DFT results

We ran DFT-LDA on an ultrathin sheet of BiIn2Sb (remark: doubtful) and found that its average DOS within approximately ±0.4 eV of the Fermi level is 0.279 states/eV per atom.